Calculated properties

amorphous InGaZnO4, Ga atom (bonded to 5 O; 3.94 Å from the defect) at an O vacancy holding one H (charge +1; as H on metal; the missing O was bonded to 1 Ga and 2 Zn; nearest metals Ga at 1.7 Å, Zn at 2.2 Å, Zn at 2.3 Å, Ga at 3.2 Å and Ga at 3.4 Å) by r2SCAN (remark: such values missed their lab check; a learned potential made the glass) → C_Q (e²qQ/h) of ⁷¹Ga 25.7 MHz, quadrupolar asymmetry parameter η<sub>Q</sub> 0.53
amorphous oxide with a metal composition of In:Ga:Zn = 1:4:1, Ga atom (bonded to 4 O; 3.77 Å from the defect) at an O vacancy holding one H (charge +1; as H on metal; the missing O was bonded to 1 In and 2 Ga; nearest metals Ga at 1.9 Å, In at 2.5 Å, Ga at 2.9 Å, Ga at 2.9 Å and Ga at 3.3 Å) by HSE06 on r2SCAN geometries (remark: such values missed their lab check; a learned potential made the glass; the sign means little, as η is near 1) → C_Q (e²qQ/h) of ⁷¹Ga -16.7 MHz
amorphous oxide with a metal composition of In:Ga:Zn = 1:3:6, Ga atom (bonded to 5 O at 1.87 to 2.06 Å), defect-free, melt-quenched sample 4 by r2SCAN with semicore states (remark: such values missed their lab check; a learned potential made the glass) → C_Q (e²qQ/h) of ⁷¹Ga 16.2 MHz
amorphous Ga2O3, Ga atom (bonded to 4 O at 1.83 to 1.91 Å), defect-free, quenched sample 2 by HSE06 on r2SCAN geometries (remark: such values missed their lab check; a learned potential made the glass) → C_Q (e²qQ/h) of ⁷¹Ga 16.6 MHz
amorphous In-Ga-Zn oxide (In:Ga:Zn = 1:2:1), Ga atom (bonded to 4 O; 3.27 Å from the defect) at interstitial H (charge +1; as a hydroxyl; nearest metals Zn at 2.3 Å, Ga at 2.5 Å, In at 2.7 Å, Zn at 2.8 Å and Ga at 3.0 Å) by HSE06 on r2SCAN geometries (remark: such values missed their lab check; a learned potential made the glass; includes a lasting rearrangement of the glass) → C_Q (e²qQ/h) of ⁷¹Ga 16.9 MHz
amorphous Ga-Zn oxide (Ga:Zn = 1:2), Ga atom (bonded to 5 O; 3.80 Å from the defect) at an O vacancy holding two H (charge +2; as one H on metal and a hydroxyl; the missing O was bonded to 2 Ga and 1 Zn; nearest metals Ga at 1.8 Å, Ga at 1.9 Å, Zn at 2.3 Å, Zn at 2.7 Å and Zn at 3.6 Å) by r2SCAN (remark: such values missed their lab check; a learned potential made the glass) → C_Q (e²qQ/h) of ⁷¹Ga 35.7 MHz, quadrupolar asymmetry parameter η<sub>Q</sub> 0.79
amorphous In-Ga-Zn oxide (In:Ga:Zn = 2:1:1), Ga atom (bonded to 4 O at 1.83 to 1.92 Å), defect-free, quenched sample 3 by HSE06 on r2SCAN geometries (remark: such values missed their lab check; a learned potential made the glass) → C_Q (e²qQ/h) of ⁷¹Ga -18.7 MHz
non-crystalline In-Ga oxide of metal composition In:Ga = 1:5, Ga atom (bonded to 4 O; 2.55 Å from the defect) at interstitial H (charge +1; as a hydroxyl; nearest metals Ga at 2.3 Å, Ga at 2.4 Å, Ga at 2.5 Å, In at 3.1 Å and In at 3.2 Å) by HSE06 on r2SCAN geometries (remark: such values missed their lab check; a learned potential made the glass) → C_Q (e²qQ/h) of ⁷¹Ga -14.1 MHz
non-crystalline Ga-Zn oxide of metal composition Ga:Zn = 5:1, Ga atom (bonded to 4 O; 3.27 Å from the defect) at an O vacancy (charge +2; the missing O was bonded to 2 Ga and 1 Zn; nearest metals Ga at 2.0 Å, Zn at 2.4 Å, Ga at 2.9 Å, Ga at 3.0 Å and Ga at 3.1 Å) by LAK on r2SCAN geometries (remark: such values missed their lab check; a learned potential made the glass; includes a lasting rearrangement of the glass) → C_Q (e²qQ/h) of ⁷¹Ga 33.1 MHz
non-crystalline In-Ga oxide of metal composition In:Ga = 2:1, Ga atom (bonded to 5 O at 1.86 to 2.04 Å), defect-free, melt-quenched sample 2 by HSE06 on r2SCAN geometries (remark: such values missed their lab check; a learned potential made the glass) → C_Q (e²qQ/h) of ⁷¹Ga 8.3 MHz
amorphous oxide with a metal composition of In:Ga:Zn = 1:1:2, Ga atom (bonded to 4 O at 1.82 to 1.90 Å), defect-free, melt-quenched sample 6 by LAK on r2SCAN geometries (remark: such values missed their lab check; a learned potential made the glass) → C_Q (e²qQ/h) of ⁷¹Ga -23.1 MHz
amorphous In-Ga oxide (In:Ga = 1:1), Ga atom (bonded to 5 O at 1.88 to 2.09 Å) (the lower in coupling of 2 such), defect-free, quenched sample 1 by LAK on r2SCAN geometries (remark: such values missed their lab check; a learned potential made the glass) → C_Q (e²qQ/h) of ⁷¹Ga -19.3 MHz
amorphous oxide with a metal composition of In:Ga:Zn = 2:2:1, Ga atom (bonded to 4 O; 3.30 Å from the defect) at interstitial H (charge -1; as a hydroxyl; nearest metals In at 2.6 Å, In at 2.6 Å, In at 2.8 Å, Zn at 3.1 Å and In at 3.2 Å) by HSE06 on r2SCAN geometries (remark: such values missed their lab check; a learned potential made the glass; metals trap two of the electrons, and in HSE06 such forms are almost never as stable as charge +1; includes a lasting rearrangement of the glass) → C_Q (e²qQ/h) of ⁷¹Ga -19.0 MHz
amorphous oxide with a metal composition of In:Ga:Zn = 2:3:1, Ga atom (bonded to 4 O; 3.37 Å from the defect) at an O vacancy holding one H (charge -1; as H on metal; the missing O was bonded to 1 In, 2 Ga and 1 Zn; nearest metals Zn at 1.5 Å, Ga at 1.8 Å, Ga at 2.1 Å, Zn at 2.6 Å and In at 3.6 Å) by r2SCAN (remark: such values missed their lab check; a learned potential made the glass; metals trap two of the electrons, and in HSE06 such forms are almost never as stable as charge +1) → C_Q (e²qQ/h) of ⁷¹Ga -14.4 MHz, quadrupolar asymmetry parameter η<sub>Q</sub> 0.82
non-crystalline In-Ga oxide of metal composition In:Ga = 1:2, Ga atom (with a share of the trapped electrons; neighbours O at 1.89, 1.92 and 1.94 Å; nearest metal Ga at 2.72 Å; 1.59 Å from the defect) at an O vacancy (charge 0; the missing O was bonded to 1 In and 2 Ga; nearest metals Ga at 1.6 Å, Ga at 1.7 Å, In at 2.2 Å, In at 3.3 Å and Ga at 3.5 Å) by HSE06 on r2SCAN geometries (remark: such values missed their lab check; a learned potential made the glass) → C_Q (e²qQ/h) of ⁷¹Ga -19.7 MHz, quadrupolar asymmetry parameter η<sub>Q</sub> 0.82
non-crystalline Ga-Zn oxide of metal composition Ga:Zn = 2:1, Ga atom (bonded to 5 O at 1.86 to 1.97 Å), defect-free, melt-quenched sample 2 by HSE06 on r2SCAN geometries (remark: such values missed their lab check; a learned potential made the glass) → C_Q (e²qQ/h) of ⁷¹Ga 15.4 MHz
amorphous oxide with a metal composition of In:Ga:Zn = 3:1:2, Ga atom (bonded to 4 O at 1.82 to 1.87 Å) (the lower in coupling of 2 such), defect-free, melt-quenched sample 1 by r2SCAN (remark: such values missed their lab check; a learned potential made the glass) → C_Q (e²qQ/h) of ⁷¹Ga 10.2 MHz, quadrupolar asymmetry parameter η<sub>Q</sub> 0.69
amorphous oxide with a metal composition of In:Ga:Zn = 1:1:4, Ga atom (bonded to 4 O; 2.48 Å from the defect) at interstitial H (charge +1; as a hydroxyl; nearest metals Zn at 2.3 Å, Ga at 2.5 Å, Zn at 2.5 Å, In at 2.6 Å and Zn at 2.9 Å) by LAK on r2SCAN geometries (remark: such values missed their lab check; a learned potential made the glass; includes a lasting rearrangement of the glass) → C_Q (e²qQ/h) of ⁷¹Ga 8.2 MHz